First-principles data

We ran r²SCAN on NiSnSe (Pca21) and found that its colour parameter L* is 80, its CIELAB a* is 1, its colour coordinate b* is 2 and its chroma C* is 3.
When WCoCa₂O₆ (No. 12) is calculated with r²SCAN+U, the magnitude of the Co quadrupole coupling constant is 106 MHz, the highest zero-field quadrupole resonance frequency of the Co nuclei is 22.6 MHz, the W-site V_zz is 5.29 ×10²¹ V/m² and the asymmetry parameter of the electric field gradient at W is 0.86.
When InKCs₂As₂ (No. 72) is calculated with r²SCAN+rVV10, the calculated electronic band gap is 1.13 eV.
We ran r²SCAN on AlGaCu₄ (No. 12) and found that its g(E_F) is 0.22 per eV per atom.
We ran r²SCAN+U on Ce4IrBr5 (C2/m) and found that its spontaneous magnetization is 0.20 T and its spin polarization at the Fermi level is -76 %.
We ran r²SCAN on K₂BiMoO₈P (No. 73) and found that its magnitude of the Bi quadrupole coupling constant is 49.7 MHz, its highest zero-field quadrupole resonance frequency of the Bi nuclei is 8.19 MHz, its Mo-site V_zz is 2.99 ×10²¹ V/m², its asymmetry parameter of the electric field gradient at Mo is 0.74, its magnitude of the Mo quadrupole coupling constant is 1.59 MHz and its highest zero-field quadrupole resonance frequency of the Mo nuclei is 0.439 MHz.
We ran r²SCAN + spin-orbit coupling on AlBiO₃ (No. 160) and found that its spin splitting of the valence band is 0.00 meV, its spin splitting Δ_CB is 32 meV and its conduction-band spin-splitting coefficient α is 0.60 eV Å.
When CuLaO₃ (No. 167) is calculated with r²SCAN, the avg. Bader charge (La) is 2.17 e, the avg. Bader charge (Cu) is 1.41 e and the avg. Bader charge (O) is -1.19 e.
When GaPd₂La₂ (No. 127) is calculated with r²SCAN, the number of 4s electrons per gallium atom in filled states is 1.3, the occupied Ga 4s band centre relative to E_F is -5.88 eV, the number of 4p electrons per gallium atom in filled states is 2.0 and the occupied Ga 4p band centre relative to E_F is -1.71 eV.
We ran HSE on VBaCsO₄ (No. 62) and found that its calculated electronic band gap is 5.65 eV.
We ran r²SCAN+rVV10 on C₈H₂₀N₁₄Ni (No. 2) and found that its elastic modulus c45 is 2.0 GPa, its elastic modulus c46 is -3.2 GPa and its elastic modulus c56 is 5.3 GPa.
We ran r²SCAN on Pd₃Mn₂Ge (No. 12) and found that its mean atomic volume is 14.8 A^3/atom.
We ran r²SCAN+rVV10 on Au₃Rb₈Br₄Cl (No. 166) and found that its calculated electronic band gap is 3.32 eV.
We ran r²SCAN on CrAlPdO₆ (No. 102) and found that its Al-site V_zz is -0.73 ×10²¹ V/m², its asymmetry parameter of the electric field gradient at Al is 0.25, its magnitude of the Al quadrupole coupling constant is 2.57 MHz, its highest zero-field quadrupole resonance frequency of the Al nuclei is 0.763 MHz, its Cr-site V_zz is 7.90 ×10²¹ V/m² and its asymmetry parameter of the electric field gradient at Cr is 0.47.
When RbPbVCl6 (P312) is calculated with r²SCAN+U+rVV10 shifted to the HSE06 gap, the n_⊥c (λ = 589 nm) is 1.90 and the n_c(589 nm) is 1.77.
We ran r²SCAN on Rh₁₂Fe₃Mn (No. 123) and found that its d ln M/d ln V is 0.81 and its bulk modulus B is 235 GPa.
When HgPa (No. 187) is calculated with r²SCAN, the Im ε_inter at ħω = 3 eV is 18 and the Im ε_inter at ħω = 5 eV is 5.6.
When Np₂CeTl₂Se₆ (No. 12) is calculated with r²SCAN+rVV10, the average atomic basin volume of thallium from Bader analysis is 32.6 Å³, the average atomic basin volume of cerium from Bader analysis is 20.8 Å³, the average atomic basin volume of neptunium from Bader analysis is 21.6 Å³ and the average atomic basin volume of selenium from Bader analysis is 36.2 Å³.
We ran r²SCAN on TiZrSc (No. 187) and found that its on-site magnetic moment m_Sc is -0.05 Bohr magnetons, its on-site magnetic moment m_Zr is -0.13 Bohr magnetons and its on-site magnetic moment m_Ti is 0.59 Bohr magnetons.
When RbSO₃F (No. 62) is calculated with r²SCAN, the number of 2p electrons per fluorine atom in filled states is 5.5 and the DOS-weighted average of E − E_VBM over occupied F 2p states is -4.73 eV.
When NiBiB₃O₇ (No. 39) is calculated with r²SCAN+U, the band gap pressure coefficient is -40.3 meV/GPa, the calculated change in band gap per unit volumetric strain is 6.46 eV, the calculated rate of change of the minimum vertical gap with the natural logarithm of volume is 6.55 eV, the d ln M/d ln V is 0.01 and the bulk modulus B is 160 GPa.
We ran r²SCAN on PtRhY₃ (No. 14) and found that its ρλ product along the least favorable axis is 31.8 ×10⁻¹⁶ Ω m².
We ran r²SCAN on ZrHf₂ (No. 139) and found that its Hf-site V_zz is 1.91 ×10²¹ V/m², its asymmetry parameter of the electric field gradient at Hf is 0.00, its magnitude of the Hf quadrupole coupling constant is 155 MHz, its highest zero-field quadrupole resonance frequency of the Hf nuclei is 33.3 MHz, its Zr-site V_zz is -1.90 ×10²¹ V/m² and its asymmetry parameter of the electric field gradient at Zr is 0.00.
We ran r²SCAN on CaSr₄F₁₀ (No. 87) and found that its ab-plane hole mass is 4.3 m_e and its hole mass parallel to the c-axis is 2.9 m_e.